beta-Ga2O3 (C2/m), C on O's site next to a vacancy of O, charge +1, spin 1/2, on the O site with 3 Ga at a mean 1.91 Å and the O site with 4 Ga at a mean 2.01 Å, about Cs symmetry, nucleus: Ga with 4 O at 1.84 to 1.88 Å, 3.17 Å from the atom with the most spin by HSE06 (remark: this charge is never the stable one) -> e²qQ/h for ⁶⁹Ga 20.0 MHz, η_EFG 0.04, atomic spin population (Voronoi partitioning) 0.003 electrons, s-orbital spin population in the atom's PAW sphere -0.001 electrons, PAW-sphere p spin population of the atom -0.001 electrons
a-InGaZnO4 cooled at a rate of 270 × 10¹² K/s, O atom (bonded to 2 Ga and 1 Zn; 3.32 Å from the defect) at an O vacancy holding two H (charge +2; as one H on metal and a hydroxyl; the missing O was bonded to 2 In and 2 Ga; nearest metals Ga at 1.8 Å, In at 2.0 Å, Ga at 2.4 Å, In at 2.6 Å and In at 3.7 Å) by HSE06 on r2SCAN geometries (remark: such values missed their lab check; a learned potential made the glass) -> ¹⁷O quadrupolar coupling constant C_Q 5.31 MHz
a-SiO2 with an OH site density of 4.1 sites/nm², reaction O-H* + HfCl4 → O-HfCl3* + HCl at a full inhibitor layer of bis(dimethylamino)dimethylsilane (bound by SiMe2(NMe2)2 + H* → SiC4H12N* + C2H7N; 2.1 per nm²), less one molecule per cell,, 1.45 nm² supercell, gas pressure 10 Pa by transition-state theory on rev-vdW-DF2//r2SCAN+rVV10 (remark: not checked against measurements; an unconfirmed saddle; one patch of a glass that a learned potential made; the reference layer relaxed to a lower form; the slab has a lower form; with estimated vibrations) -> log10(net TOF / s⁻¹) at 150 °C, without competing reactions 1.9, log10(net TOF / s⁻¹) at 250 °C, without competing reactions 1.3, log10(net TOF / s⁻¹) at 350 °C, without competing reactions 1.0
isolated neutral H–Nb atom pair, lowest electronic state found, relative to the separated-atom limit by scalar-relativistic ωB97M-V (remark: not checked against measurements) -> pair interaction energy at an interatomic distance of 1.2 Å 1.170 eV, pair interaction energy at an interatomic distance of 1.3 Å -0.467 eV, pair interaction energy at an interatomic distance of 1.4 Å -1.530 eV